We ran r2SCAN + T-matrix on substitutional Se on the O site in α-alumina (relaxed off-site Se, interstitial–vacancy-like configuration, defect charge +4) (remark: not checked against measurements; the defect's scattering is probably a little low; a charged defect's resonance can depend on the cell's size) and found that its first (lowest) phonon-scattering resonance frequency, from phase shifts, whether sharp or broad is 3.4 THz.